According to DFT-PBE, Mg10TlPb (space group C2) has a D(E) averaged from about 0.4 eV below to about 0.4 eV above EF of 0.422 states/eV per atom.
At the DFT-r2SCAN level, SnCSi2Te8 (space group P3m1) shows a D(E) averaged from about 0.4 eV below to about 0.4 eV above EF of 0.707 states/eV per atom.
According to DFT-r2SCAN, Nb4VSe8 (space group P63/mmc) has a D(E) averaged from about 0.4 eV below to about 0.4 eV above EF of 0.354 states/eV per atom, a degree of spin polarisation around EF of 16.39 % and a highest spin magnetic moment among all atomic sites of 1.904 Bohr magnetons.
At the GFN1-xTB (tight binding) level, Ti2NbMoS8 (space group C2/m) (+1% equibiaxial strain in (100), other strain components zero) shows a D(E) averaged from about 0.4 eV below to about 0.4 eV above EF of 0.947 states/eV per atom.